* InGaBN₃ in Cm, #8: PET-OMAD-S+D3(BJ) (machine-learned potential) modulus of rigidity (Hill average) 62.23 GPa, E_VRH 169.3 GPa, Poisson's ratio (Hill) 0.360, vL (polycrystal) 6.652 km s⁻¹, aggregate shear-wave velocity VS 3.109 km s⁻¹, ΘD (elastic) 480.4 K
* Pt₂Ni₂GeSi₃ in Pm, #6: MACE-MPA-0 (machine-learned potential) modulus of rigidity (Hill average) 66.40 GPa, E_VRH 174.6 GPa
* GeSi₂ in P3m1, #156: PET-OMat-S (machine-learned potential) modulus of rigidity (Hill average) 56.18 GPa, E_VRH 135.0 GPa, elastic stiffness c11 157.6 GPa, elastic stiffness c12 38.77 GPa, elastic stiffness c13 29.57 GPa, elastic stiffness c33 167.5 GPa
* Cd₅SSe₄ in R3m, #160: Stillinger-Weber (force field) modulus of rigidity (Hill average) 33.00 GPa, E_VRH 82.52 GPa, elastic stiffness c11 101.7 GPa, elastic stiffness c12 33.44 GPa, elastic stiffness c13 29.91 GPa, elastic stiffness c33 105.3 GPa
* LuNbC₂ in R3̄m, #166: PET-OMat-S (machine-learned potential) modulus of rigidity (Hill average) 152.0 GPa, E_VRH 366.7 GPa, elastic stiffness c11 406.9 GPa, elastic stiffness c12 99.49 GPa, elastic stiffness c13 122.0 GPa, elastic stiffness c33 371.2 GPa
* LaAlGa₂O₆ in R3, #146: MACE-MPA-0 (machine-learned potential) modulus of rigidity (Hill average) 64.17 GPa, E_VRH 170.6 GPa, elastic stiffness c11 294.6 GPa, elastic stiffness c12 141.0 GPa, elastic stiffness c13 92.68 GPa, elastic stiffness c33 263.4 GPa
* InGaNAs in R3m, #160: MACE-MPA-0 (machine-learned potential) modulus of rigidity (Hill average) 28.93 GPa, E_VRH 76.68 GPa, elastic stiffness c11 129.8 GPa, elastic stiffness c12 52.88 GPa, elastic stiffness c13 42.12 GPa, elastic stiffness c33 125.7 GPa
* RuNiGeSi in Pm: MACE-MPA-0 (machine-learned potential) modulus of rigidity (Hill average) 84.52 GPa, E_VRH 215.1 GPa